Computed values

| Formula | Symmetry | Method | Result |
|---|---|---|---|
| Na4Ac3NpS8 (sodium actinium neptunium sulfide) | R-3m | r2SCAN+rVV10 shifted to the HSE06 gap | n∞ 2.19; high-frequency relative permittivity 4.80; n at 589 nm 2.34; zero-frequency electronic birefringence Δn(0) 0.157; birefringence at a wavelength of 589 nm 0.258; threshold energy for direct absorption of 1 per micrometer 2.33 eV |
| K2UCl8 (potassium uranium chloride) | C2/m | r2SCAN+rVV10 shifted to the HSE06 gap | n∞ 2.00; high-frequency relative permittivity 4.00; n at 589 nm 1.64; zero-frequency electronic birefringence Δn(0) 0.247; birefringence at a wavelength of 589 nm 0.414; threshold energy for direct absorption of 1 per micrometer 1.89 eV |
| Mg(NO3)2 | P-3m1 | r2SCAN+rVV10 shifted to the HSE06 gap | n∞ 1.60; high-frequency relative permittivity 2.56; n at 589 nm 1.62; zero-frequency electronic birefringence Δn(0) 0.343; birefringence at a wavelength of 589 nm 0.369; Abbe number (νd) 36 |
| MgV3O8 | Cm | r2SCAN+U shifted to the HSE06 gap | n∞ 2.48; high-frequency relative permittivity 6.14; n at 589 nm 2.51; zero-frequency electronic birefringence Δn(0) 0.162; birefringence at a wavelength of 589 nm 0.890; threshold energy for direct absorption of 1 per micrometer 1.94 eV |
| Ba2YGaO5 (barium yttrium gallium oxide) | P21/c | r2SCAN shifted to the HSE06 gap | n∞ 1.89; high-frequency relative permittivity 3.57; n at 589 nm 1.92; zero-frequency electronic birefringence Δn(0) 0.018; birefringence at a wavelength of 589 nm 0.019; Abbe number (νd) 40 |
| C4H8AgFN8 | P-1 | r2SCAN+rVV10 shifted to the HSE06 gap | n∞ 1.76; high-frequency relative permittivity 3.08; n at 589 nm 1.79; zero-frequency electronic birefringence Δn(0) 0.443; birefringence at a wavelength of 589 nm 0.482; Abbe number (νd) 31 |
| CsH2I | Pmmn | r2SCAN+rVV10 shifted to the HSE06 gap | n∞ 1.70; high-frequency relative permittivity 2.88; n at 589 nm 1.73; zero-frequency electronic birefringence Δn(0) 0.048; birefringence at a wavelength of 589 nm 0.053; Abbe number (νd) 29 |
| CsW3Cl9 (cesium tungsten chloride) | P-3 | r2SCAN+U+rVV10 shifted to the HSE06 gap | n∞ 2.28; high-frequency relative permittivity 5.18; n at 589 nm 2.52; zero-frequency electronic birefringence Δn(0) 0.057; birefringence at a wavelength of 589 nm 0.300; threshold energy for direct absorption of 1 per micrometer 1.55 eV |
| YAl7N8 | Cm | r2SCAN shifted to the HSE06 gap | n∞ 2.09; high-frequency relative permittivity 4.36; n at 589 nm 2.13; zero-frequency electronic birefringence Δn(0) 0.012; birefringence at a wavelength of 589 nm 0.014; Abbe number (νd) 35 |
| Sr6PbO8 (strontium lead oxide) | Fm-3m | r2SCAN shifted to the HSE06 gap | n∞ 1.87; high-frequency relative permittivity 3.49; n at 589 nm 1.93; Abbe number (νd) 19; threshold energy for direct absorption of 1 per micrometer 3.13 eV; calculated absorption onset relative to the band gap 0.18 eV |
| KHC4O4F2 | Pbcm | r2SCAN+rVV10 shifted to the HSE06 gap | n∞ 1.64; high-frequency relative permittivity 2.70; n at 589 nm 1.68; zero-frequency electronic birefringence Δn(0) 0.374; birefringence at a wavelength of 589 nm 0.429; Abbe number (νd) 26 |
| Rb3LaPu2Se6 | C2/m | r2SCAN+rVV10 shifted to the HSE06 gap | n∞ 2.18; high-frequency relative permittivity 4.75; n at 589 nm 2.30; zero-frequency electronic birefringence Δn(0) 0.173; birefringence at a wavelength of 589 nm 0.252; threshold energy for direct absorption of 1 per micrometer 2.53 eV |
| Sr2MnF6 (strontium manganese fluoride) | P42/mnm | r2SCAN+U shifted to the HSE06 gap | n∞ 1.43; high-frequency relative permittivity 2.05; n at 589 nm 1.44; zero-frequency electronic birefringence Δn(0) 0.022; birefringence at a wavelength of 589 nm 0.023; Abbe number (νd) 86 |
| NaEuP4O12 | P21/c | r2SCAN shifted to the HSE06 gap | n∞ 1.58; high-frequency relative permittivity 2.50; n at 589 nm 1.60; zero-frequency electronic birefringence Δn(0) 0.036; birefringence at a wavelength of 589 nm 0.040; Abbe number (νd) 45 |
| Rb2VTe2S | P-1 | r2SCAN+rVV10 shifted to the HSE06 gap | n∞ 2.29; high-frequency relative permittivity 5.23; n at 589 nm 2.61; zero-frequency electronic birefringence Δn(0) 0.440; birefringence at a wavelength of 589 nm 0.734; threshold energy for direct absorption of 1 per micrometer 1.99 eV |
| Cs2TlYF6 | Fm-3m | r2SCAN shifted to the HSE06 gap | n∞ 1.58; high-frequency relative permittivity 2.49; n at 589 nm 1.59; Abbe number (νd) 46; threshold energy for direct absorption of 1 per micrometer 6.30 eV; calculated absorption onset relative to the band gap 0.30 eV |
| Ba2SI2 | R-3m | r2SCAN+rVV10 shifted to the HSE06 gap | n∞ 1.97; high-frequency relative permittivity 3.86; n at 589 nm 2.03; zero-frequency electronic birefringence Δn(0) 0.005; birefringence at a wavelength of 589 nm 0.005; Abbe number (νd) 19 |
| C10H12IN3O | P-1 | r2SCAN+rVV10 shifted to the HSE06 gap | n∞ 1.86; high-frequency relative permittivity 3.46; n at 589 nm 1.93; zero-frequency electronic birefringence Δn(0) 0.449; birefringence at a wavelength of 589 nm 0.542; Abbe number (νd) 14 |
| Rb2Cd3O4 (rubidium cadmium oxide) | C2/c | r2SCAN shifted to the HSE06 gap | n∞ 1.97; high-frequency relative permittivity 3.87; n at 589 nm 2.26; zero-frequency electronic birefringence Δn(0) 0.019; birefringence at a wavelength of 589 nm 0.114; threshold energy for direct absorption of 1 per micrometer 2.09 eV |
| Mn3Cr(PO4)6 | R3 | r2SCAN+U shifted to the HSE06 gap | n∞ 2.71; high-frequency relative permittivity 7.32; n at 589 nm 1.41; zero-frequency electronic birefringence Δn(0) 0.106; birefringence at a wavelength of 589 nm 0.087; threshold energy for direct absorption of 1 per micrometer 1.05 eV |
| CsRb2PaS4 (cesium rubidium protactinium sulfide) | C2/m | r2SCAN+rVV10 shifted to the HSE06 gap | n∞ 2.10; high-frequency relative permittivity 4.41; n at 589 nm 2.22; zero-frequency electronic birefringence Δn(0) 0.179; birefringence at a wavelength of 589 nm 0.224; Abbe number (νd) 11 |
| titanium tribromide | P-1 | r2SCAN+U+rVV10 shifted to the HSE06 gap | n∞ 2.08; high-frequency relative permittivity 4.34; n at 589 nm 2.21; zero-frequency electronic birefringence Δn(0) 0.170; birefringence at a wavelength of 589 nm 0.262; threshold energy for direct absorption of 1 per micrometer 2.41 eV |
| Ba4GaON3 | Pbca | r2SCAN shifted to the HSE06 gap | n∞ 2.36; high-frequency relative permittivity 5.56; n at 589 nm 2.54; zero-frequency electronic birefringence Δn(0) 0.041; birefringence at a wavelength of 589 nm 0.066; threshold energy for direct absorption of 1 per micrometer 2.50 eV |
| C10H20O6 | P21 | r2SCAN+rVV10 shifted to the HSE06 gap | n∞ 1.55; high-frequency relative permittivity 2.39; n at 589 nm 1.56; zero-frequency electronic birefringence Δn(0) 0.019; birefringence at a wavelength of 589 nm 0.019; Abbe number (νd) 79 |
| GeAs2Te4 | R-3m | r2SCAN+rVV10 shifted to the HSE06 gap | n∞ 7.83; high-frequency relative permittivity 61.4; n at 589 nm 4.67; zero-frequency electronic birefringence Δn(0) 0.691; birefringence at a wavelength of 589 nm 0.784; threshold energy for direct absorption of 1 per micrometer 0.67 eV |
| HgInGaTe4 (mercury indium gallium telluride) | I-4 | r2SCAN+rVV10 shifted to the HSE06 gap | n∞ 3.11; high-frequency relative permittivity 9.70; n at 589 nm 3.82; zero-frequency electronic birefringence Δn(0) 0.072; birefringence at a wavelength of 589 nm 0.062; threshold energy for direct absorption of 1 per micrometer 1.49 eV |
| NiAu2GaO6 (nickel gold gallium oxide) | C2/c | r2SCAN+U shifted to the HSE06 gap | n∞ 2.63; high-frequency relative permittivity 6.93; n at 589 nm 2.94; zero-frequency electronic birefringence Δn(0) 0.517; birefringence at a wavelength of 589 nm 0.598; threshold energy for direct absorption of 1 per micrometer 2.26 eV |
| C6H3Ag2ClO4S | P21/c | r2SCAN+rVV10 shifted to the HSE06 gap | n∞ 1.90; high-frequency relative permittivity 3.62; n at 589 nm 1.96; zero-frequency electronic birefringence Δn(0) 0.287; birefringence at a wavelength of 589 nm 0.327; Abbe number (νd) 21 |
| Li3CuB3O7 | P-1 | r2SCAN shifted to the HSE06 gap | n∞ 1.62; high-frequency relative permittivity 2.61; n at 589 nm 1.63; zero-frequency electronic birefringence Δn(0) 0.157; birefringence at a wavelength of 589 nm 0.168; Abbe number (νd) 48 |
| C9H12BrNO3S | P-1 | r2SCAN+rVV10 shifted to the HSE06 gap | n∞ 1.69; high-frequency relative permittivity 2.84; n at 589 nm 1.70; zero-frequency electronic birefringence Δn(0) 0.059; birefringence at a wavelength of 589 nm 0.065; Abbe number (νd) 53 |
| CsPdPS4 | I4/mcm | r2SCAN+rVV10 shifted to the HSE06 gap | n∞ 2.03; high-frequency relative permittivity 4.13; n at 589 nm 2.13; zero-frequency electronic birefringence Δn(0) 0.397; birefringence at a wavelength of 589 nm 0.513; Abbe number (νd) 12 |
| V4O7F5 | P1 | r2SCAN+U shifted to the HSE06 gap | n∞ 2.14; high-frequency relative permittivity 4.60; n at 589 nm 2.31; zero-frequency electronic birefringence Δn(0) 0.195; birefringence at a wavelength of 589 nm 0.290; threshold energy for direct absorption of 1 per micrometer 2.49 eV |